Simulation summary

Crystal  Symmetry  System  Theory  Result
CePdSb  P63/mmc, hexagonal  -  r2SCAN  lowest q = 0 optical phonon frequency ν_opt (minus sign if imaginary) -44.06 cm-1
Lu2RhNi  P4/mmm  -  PET-OMat-S (machine-learned potential)  lowest q = 0 optical phonon frequency ν_opt (minus sign if imaginary) 67.25 cm-1
Mg2PN3  Cmc21, orthorhombic  +2% isotropic strain within the (100) plane  r²SCAN+D4  lowest q = 0 optical phonon frequency ν_opt (minus sign if imaginary) 230.7 cm-1; one-third of the trace of the high-frequency dielectric tensor 3.994; polarization-averaged long-wavelength refractive index 1.998
Cd3Zn3SeTe5  P3m1, trigonal  uniaxial strain ∥ [0001]: +1%  HSE06  lowest q = 0 optical phonon frequency ν_opt (minus sign if imaginary) 21.70 cm-1
CaRhO6I  P312  -  AM05  lowest q = 0 optical phonon frequency ν_opt (minus sign if imaginary) 171.2 cm-1; one-third of the trace of the high-frequency dielectric tensor 5.955; polarization-averaged long-wavelength refractive index 2.440; extraordinary minus ordinary refractive index -0.822
Ga3AlBP5  R3m, rhombohedral  uniaxial strain ∥ [11-20]: -0.75%  PET-MAD-S 1.6+D3(BJ) (machine-learned potential)  lowest q = 0 optical phonon frequency ν_opt (minus sign if imaginary) 64.64 cm-1
In3Al4P4As3  R3m, rhombohedral  at 4 GPa  HSE06  lowest q = 0 optical phonon frequency ν_opt (minus sign if imaginary) 33.65 cm-1
LaAgO3  R-3c, rhombohedral  -  PBEsol  lowest q = 0 optical phonon frequency ν_opt (minus sign if imaginary) -47.94 cm-1
WAlO4  Cmmm, orthorhombic  uniaxial strain ∥ [001]: -4.5%  PBEsol  lowest q = 0 optical phonon frequency ν_opt (minus sign if imaginary) 139.4 cm-1
MgCdZnO3  P-3m1, trigonal  uniaxial strain ∥ [0001]: -3%  PBEsol  lowest q = 0 optical phonon frequency ν_opt (minus sign if imaginary) 62.54 cm-1
L12 TiPd3  Pm-3m  +2% biaxial strain in the (001) plane, other dimensions held  WC  lowest q = 0 optical phonon frequency ν_opt (minus sign if imaginary) 122.0 cm-1
Ba2AuP  Fm-3m  -  PBEsol  lowest q = 0 optical phonon frequency ν_opt (minus sign if imaginary) 64.80 cm-1; extraordinary minus ordinary refractive index 0.000
ε-TaN  P-62m, hexagonal  at 8 GPa  HSE06  lowest q = 0 optical phonon frequency ν_opt (minus sign if imaginary) 157.2 cm-1
Zr2AgAl  P4/mmm, tetragonal  +1.5% uniaxial deformation along [110], cell otherwise fixed  HSE06  lowest q = 0 optical phonon frequency ν_opt (minus sign if imaginary) 108.1 cm-1
LiCdAs  P63mc, hexagonal  -  PET-OMAD-S (machine-learned potential)  lowest q = 0 optical phonon frequency ν_opt (minus sign if imaginary) 52.63 cm-1
Mg2La2CuAgP4  Cm, monoclinic  -  r2SCAN  lowest q = 0 optical phonon frequency ν_opt (minus sign if imaginary) 72.95 cm-1
KNa2ZnH5  Immm, orthorhombic  -  PBEsol  lowest q = 0 optical phonon frequency ν_opt (minus sign if imaginary) 86.93 cm-1; one-third of the trace of the high-frequency dielectric tensor 4.479; polarization-averaged long-wavelength refractive index 2.116
PdNiAuIn  Pmmm, orthorhombic  -2% isotropic strain within the (001) plane  r2SCAN  lowest q = 0 optical phonon frequency ν_opt (minus sign if imaginary) 86.53 cm-1
FeNi4  Immm, orthorhombic  -1.5% isotropic strain within the (100) plane  r2SCAN  lowest q = 0 optical phonon frequency ν_opt (minus sign if imaginary) 131.9 cm-1
Zn3BiI3  Pm, monoclinic  -  PBEsol  lowest q = 0 optical phonon frequency ν_opt (minus sign if imaginary) 21.51 cm-1
Bi2Se3  R-3c, rhombohedral  in the unit cell of Bi2S3  r2SCAN  lowest q = 0 optical phonon frequency ν_opt (minus sign if imaginary) 19.93 cm-1
Cr2Mn  Cmcm  -0.8% biaxial strain in the (010) plane  PBEsol  lowest q = 0 optical phonon frequency ν_opt (minus sign if imaginary) 134.2 cm-1
NaGeP  R3m, rhombohedral  -  N12  lowest q = 0 optical phonon frequency ν_opt (minus sign if imaginary) 106.3 cm-1; one-third of the trace of the high-frequency dielectric tensor 10.00; polarization-averaged long-wavelength refractive index 3.163
ordered BaAgAs0.5P0.5  P-6m2, hexagonal  -  HSE06  lowest q = 0 optical phonon frequency ν_opt (minus sign if imaginary) 67.25 cm-1